bare W(110) versus amorphous Si3N4 with 4.3 NH2 and 4.3 NH per nm², initial uptake of bis(tert-butylimido)bis(dimethylamido)molybdenum after the inhibitor butanal (100 Pa; a layer with a one-molecule gap in each cell wherever it stays), precursor partial pressure 10 Pa by transition-state theory on r2SCAN+rVV10 (no better than guessing on published processes) (remark: this method missed its lab check on sticking probabilities; first steps on ideal surfaces, not a film's selectivity; one patch of a glass that a learned potential made; the slab has a lower form; this approach missed its lab check on selectivity; uptake on W(110) is rough) -> log10 of the ratio of the uptake rate on W(110) to that on Si3N4 at 150 °C -14.6, log10 of the ratio of the uptake rate on W(110) to that on Si3N4 at 250 °C -12.2